Calculated properties

* Ge(100)-2×1 saturated with one OH and one H per dimer (OH groups aligned on one side of the row), band of the bend of OH bonded to Ge (the lower in wavenumber of 2 such; one mode per cell) at the reacting site after the step O-H* + Hf(NEtMe)4 → O-Hf(NEtMe)3* + HNEtMe, 1.3 nm² surface cell: r2SCAN+rVV10 (remark: the product may have lower forms) band position (harmonic approximation) 959 cm-1, harmonic wavenumber after deuteration (H → D) 708 cm-1
* hydroxylated m-HfO2(-111) surface (OH coverage: 2.3 nm⁻² terminal, 2.3 nm⁻² bridging), band of the rock of CH3 bonded to C (mixed with the twist of CH2 bonded to C and Zn; the higher in wavenumber of 2 such; one mode per cell) at the reacting site after the step O-H* + ZnEt2 → O-ZnEt* + C2H6, 1.3 nm² surface cell: r2SCAN+rVV10 (remark: such values missed their lab check in r2SCAN+rVV10; the product may have lower forms) band position (harmonic approximation) 1247 cm-1, harmonic wavenumber after deuteration (H → D) 968 cm-1
* β-Si3N4 (P6_3/m), (Ti_Si + H_i) complex, charge 0, Cs symmetry, local vibrational mode: the highest of 3, mainly a stretch of N-H: RPBE at r2SCAN's lattice harmonic wavenumber ν̃ 3267 cm-1
* otherwise H-covered Si(110), band of the Si-H stretch of SiH bonded to Ge and two Si (one mode per cell) at the reacting site before the step Si2H6(g) → Si2H5* + H* (at two bonded surface atoms (bare Ge and bare Ge)), 1.3 nm² cell: r2SCAN+rVV10 band position (harmonic approximation) 2129 cm-1, fundamental frequency in the Morse oscillator model 2048 cm-1, harmonic wavenumber after deuteration (H → D) 1531 cm-1
* 2H-WSe2 (P63/mmc), N on Se's site next to Ta on W's site, 2H polytype, at the measured lattice, charge -1, Cs symmetry, local vibrational mode: the highest of 4: HSE06 harmonic wavenumber ν̃ 603 cm-1
* OH-terminated amorphous SiO2 (4.1 OH nm⁻²), band of the Si-O stretch of OH bonded to Si (mixed with the motion of the slab's own bonds; 3 modes per cell), 1.5 nm² surface cell: r2SCAN+rVV10 (remark: such values missed their lab check in r2SCAN+rVV10; one small patch, and a learned potential made the glass) intensity-weighted average harmonic wavenumber 930 cm-1, harmonic wavenumber after deuteration (H → D) 921 cm-1
* α-Al2O3 (R-3c), (Cl_O + N_O) complex, charge 0, C1 symmetry, local vibrational mode: the only one: RPBE at r2SCAN's lattice (remark: its lab check passed, but had no case like this) harmonic wavenumber ν̃ 929 cm-1
* GaN, (Be_Ga + O_N) complex, charge 0, C3v symmetry, local vibrational mode: the highest of 4, 2-fold degenerate: RPBE at r2SCAN's lattice (remark: may lie within the host's longitudinal optical band) harmonic wavenumber ν̃ 743 cm-1
* ZrHfO4 (Pc), (V_Zr + H_i) complex, polar orthorhombic phase, Hf and Zr in alternate (001) planes, charge -1, C1 symmetry, local vibrational mode: the 3rd highest of 3, mainly a stretch of O-O: HSE06 at r2SCAN's lattice (remark: its lab check passed, but had no case like this) harmonic wavenumber ν̃ 939 cm-1
* zinc-blende SiGe, (H_i + O_i) complex, an ordered alloy, charge -1, Cs symmetry, local vibrational mode: the 2nd highest of 8, shared by the defect's O and H: RPBE at r2SCAN's lattice ω_harm (64-site cell, 1 k-point) 899 cm-1
* clean Ru(0001), band of the Ru-O stretch of O bonded to Mo and Ru (one mode per cell) at the reacting site after the step MoO2Cl2 → MoOCl2* + O*, 1.0 nm² surface cell: rev-vdW-DF2 (remark: such values missed their lab check in r2SCAN+rVV10; the product may have lower forms) band position (harmonic approximation) 358 cm-1
* 4H-SiC (P6_3mc), (Si_C + H_i) complex, 4H polytype, charge -1, Cs symmetry, local vibrational mode: the highest of 3, mainly a stretch of Si-H: PBEsol at r2SCAN's lattice harmonic wavenumber ν̃ 1863 cm-1